Q: What does PET-OMat-S (machine-learned potential) give for cubic Li3SbTe4 (#221)?
A: The volume is 27 Å³/atom.